{"formula": "α-cristobalite SiO2(101) with 4.9 single Si-OH groups per nm²", "case": "reaction O-Ru(C5H5)* + H2O → O-Ru(OH)* + CpH (co-reactant's ligand exchange; following O-H* + RuCp2 → O-Ru(C5H5)* + CpH; the grafted Ru is bonded to one O and one OH of the surface), A = 1.63 nm² per surface cell", "xc": "r2SCAN+rVV10", "remark": "not checked against measurements", "adsorption energy prior to reaction, negative for binding [eV]": -0.99, "reaction energy after desorption of the gaseous product, relative to the separated reactants [eV]": 2.32, "reaction energy from separated reactants to adsorbed products, before desorption [eV]": -0.05, "energy needed to release the adsorbed product into the gas phase [eV]": 2.36}
{"formula": "H-Si(110) surface with each top Si atom singly terminated", "case": "etch step (*Si)(*SiH)2Si(OH) + HF(g) → (*Si)(*SiH)SiF(OH) + *SiH2 (HF breaking the Si-Si chain bond), simulation cell of 1.25 nm²", "xc": "HSE06-D3(BJ)//r2SCAN+rVV10 with a CCSD(T) cluster correction", "remark": "not checked against measurements", "pre-reaction adsorption energy (negative = favorable) [eV]": -0.39, "energy change on forming the product from the separated reactants [eV]": -0.20}